ZnSc3GaAl2O10 in C2/c by HSE06, on the structure from r2SCAN → ion-clamped dielectric constant from the HSE06 hybrid functional 3.62